Computed values

HgMgSe₅Zn₃ [R3m] / r2SCANh / calculated band-gap energy 1.4 eV
TiVW2 [Cmmm] / PBEsol / average volume per atom 15 Å^3/atom
Cu₂HgS₂Se₂Sn [Fmm2] / PBEsol / lowest Γ-point phonon frequency excluding acoustic modes (imaginary reported as negative) 37.27 cm-1 / mean κ_lat (T = 300 K) 2.155 W/(m K) / Tr(κ_L)/3 at room temperature with zero isotopic mass variance 2.167 W/(m K)
C₄Ta₃Zr [I4/mmm] / PBEsol / compression modulus 318 GPa
BeBi₄CdSi₂ [I4̄] / SG4 / formation energy 0.3 eV atom⁻¹
ordered Ba₀.₅Ca₀.₅O₂ [C2/m] / r2SCAN / average volume per atom 15 Å^3/atom
AlSc4InN6 [P3m1] / PET-OMAD-S (machine-learned potential) / average volume per atom 11 Å^3/atom
CdCsLiTe₂ [I4̄m2] / HSE06 / calculated smallest valence-to-conduction band gap at the same k-point 2.369 eV
Co₃Pt [Pm3̄m] / HSEsol / calculated band-gap energy 0.0 eV
Ga₃LaRh [Fmm2] / HISS / calculated band-gap energy 0.0 eV
Fr₄Sb₂Zn [R3̄m] / HSE06 / calculated band-gap energy 0.9 eV
Sc3PTe2 [I4/mmm] / r2SCAN (remark: without LO-TO splitting) / highest optical phonon frequency at Γ 406 cm-1